Formula & Symmetry & Theory & Distance to the next valence band [eV] \\
\hline
Li₂Cs₃Br₅ & Imm2 & r²SCAN+rVV10 & 0.13 \\
C₅H₆O₄Zn & P2/c & r²SCAN+rVV10 & 0.00 \\
β-Mo₂SmRbO₈ & - & r2SCAN meta-GGA & 0.00 \\
AlLaSe₃ & C2/m & r²SCAN+rVV10 & 0.66 \\
C₆H₄BaN₂O₅ & P1̄ & r²SCAN+rVV10 & 0.04 \\
ZnBiF₅ & C2/c & r2SCAN meta-GGA & 0.13 \\
MnH₃C₇O₃ & P1̄ & r²SCAN+rVV10 & 0.20 \\
Cd₂SrK₃Cl₉ & P3̄m1 & r²SCAN+rVV10 & 0.00 \\
(C₄H₈N₁₀)Cl₂·2H₂O & P1̄ & r²SCAN+rVV10 & 0.27 \\
CaSF & Cmce & r2SCAN meta-GGA & 1.63 \\
Zn₇Sr₂F₁₈ & P1̄ & r2SCAN meta-GGA & 0.00 \\
Cs2NaYI6 & Fm-3m & r²SCAN+rVV10 & 0.00 \\